{"compound": "NaP15", "space_group": "P-1", "system": "O on P's site, site 2i at 0.11 0.91 0.35", "method": "DD-RSH-CAM", "transition level (1+/1-) above Ev [eV]": 1.56, "transition level (1+/1-) below Ec [eV]": 0.63}
{"compound": "Al₂MgS₄", "space_group": "R3̄m, #166", "system": "Li dopant on a Mg site", "method": "r²SCAN+rVV10 with HSE06 band edges", "acceptor level (0/1-) above Ev [eV]": 0.77, "acceptor level (0/1-) below Ec [eV]": 2.21}
{"compound": "Bi₆ZnO₁₅P₂", "space_group": "C2, #5", "system": "O-site vacancy, Wyckoff position 4c at (0.03, 0.23, 0.16)", "method": "DD-RSH-CAM", "remark": "further charges may be stable", "transition level (2+/0) above Ev [eV]": 3.47, "transition level (2+/0) below Ec [eV]": 1.51}
{"compound": "GaCd₂AgSe₄", "space_group": "I4̄2m, #121", "system": "antisite Ag on the Cd sublattice", "method": "r²SCAN+rVV10 with HSE06 band edges", "acceptor level (0/1-) above Ev [eV]": 0.51, "acceptor level (0/1-) below Ec [eV]": 0.93}